[r2SCAN+rVV10] clean Si(001)-2×1, reaction SnH4(g) → SnH3* + H* (dissociative adsorption; SnH3 goes to the Ge atom and H to the Si atom) at the two atoms of one dimer (bare Si and bare Ge), 2.36 nm² cell (remark: not checked against measurements): adsorption energy before reaction (negative if bound) = -0.74 eV, E_rxn (product vs. separated reactants) = -2.31 eV
[scalar-relativistic r2SCAN] an isolated pair of neutral He and In atoms, lowest electronic state found, the interaction energy over the bare nuclei's repulsion (remark: not checked against measurements): Coulomb screening function at an internuclear distance of 0.7 Å = 0.0415, Coulomb screening function at an internuclear distance of 0.8 Å = 0.0305, Coulomb screening function at an internuclear distance of 0.9 Å = 0.0223, Coulomb screening function at an internuclear distance of 1 Å = 0.0162, Coulomb screening function at an internuclear distance of 1.1 Å = 0.0117, Coulomb screening function at an internuclear distance of 1.2 Å = 0.00849
[r2SCAN on HSE06 geometries] wurtzite GaN (P63mc), Al on Ga's site next to interstitial N, charge +1, spin 1, about Cs symmetry, nucleus: N with 1 N at 1.26 Å, 1 Al at 1.90 Å and 1 Ga at 1.98 Å, part of the defect, 1.26 Å from the atom with the most spin: ¹⁴N NQCC = -0.96 MHz, ∫(ρ↑ − ρ↓) dV over the atom's Voronoi cell = 0.791 electrons
[r2SCAN+rVV10] hydroxylated (1̄11) surface of monoclinic HfO₂ with 2.3 terminal OH/nm² and 2.3 bridging OH/nm², band of the rock of CH3 bonded to C (mixed with the twist of CH2 bonded to C and Zn; wag of CH2 bonded to C and Zn; the lower in wavenumber of 2 such; 2 modes per cell) at the reacting site after the step O-H* + ZnEt2 → O-ZnEt* + C2H6, 1.3 nm² cell (remark: the product may have lower forms): contribution of the assigned motion to the band = 54 %
[optB88-vdW//rev-vdW-DF2] reaction Al(CH3CH(CH2)CH3)2(EtCp)* → Al(CH3CH(CH2)CH3)2* + (EtCp)* on Al/Co-terminated CoAl(110) (remark: the same calculation in rev-vdW-DF2 missed its lab check): apparent activation energy relative to the gas-phase reactant = -2.47 eV
[r2SCAN+rVV10] SiMe3(NMe2) adsorbed on Ir(111), with a quarter layer of O in fcc hollows (2×2), coverage 0.98 per nm², intact (remark: at best metastable, as a reacted form is lower in r2SCAN+rVV10): net QTAIM charge of the adsorbate = 0.35 e, Δφ upon adsorption = -1.41 eV
[r2SCAN] the asymmetric 48.2° grain boundary (5 -7 1)/(-1 -1 1) (Σ15) in L12 Al3Lu: interface excess volume per area = 0.33 Å, minimum Al-Al internuclear distance = 2.55 Å, min. Al-Lu interatomic distance, d_min = 2.75 Å, minimum Lu-Lu internuclear distance = 3.22 Å
[harmonic transition-state theory on rev-vdW-DF2] reaction Rh(acac)(CO)2* → Rh(CO)2* + acac* on Al/Rh-terminated RhAl(110), acac: acetylacetonate (remark: this method missed its lab check on barriers; the barrier may be too low, as DFT didn't follow the whole path): log10(k1/s⁻¹), forward step, T = 200 °C = 9.5, log10(k1/s⁻¹), forward step, T = 300 °C = 10.4, log10(k1/s⁻¹), forward step, T = 400 °C = 11.0, lg(k_rev/s⁻¹) at 300 °C, site-normalised, unit coverages = 3.4, log10 of the reactive sticking coefficient at 300 °C = 0.0
[HSE06+D3(BJ)//r2SCAN+rVV10] a 4-atom Rh cluster on α-cristobalite SiO2(101) with 4.9 F per nm², lowest form found, unreacted with the surface (remark: the same calculation in r2SCAN+rVV10 missed its lab check; an atom lies within the surface; rests on an intact structure that is metastable against reacting with the surface): Eb/n relative to isolated adatoms (positive = attractive) = 1.53 eV
[HSE06 on r2SCAN geometries] amorphous 4:1:1 indium-gallium-zinc oxide, O atom (bonded to 3 In and 1 Ga at 2.18 to 2.21 Å), defect-free, quenched sample 1 (remark: such values missed their lab check; a learned potential made the glass): ¹⁷O QCC (C_Q) = 3.24 MHz
[ωB97M-V with measured sublimation enthalpies and rev-vdW-DF2's formation energy of the solid] reaction 3 Al(CH3CH(CH2)CH3)3(g) + Ti(N(CH3)2)4(g) → Al3Ti(s) + 9 CH3C(CH2)CH3(g) + 4 CH3NCH2(g) + 13/2 H2(g) (remark: this method missed its lab check): reaction enthalpy ΔH at T = 298 K = 10.03 eV
[B2GP-PLYP-D3(BJ)//ωB97X-D3(BJ)] SiBr₃⁻ + H dissociation channel of electron attachment to an isolated SiHBr₃ molecule (remark: not checked against measurements): reaction threshold energy from thermochemistry at 0 K = 0.58 eV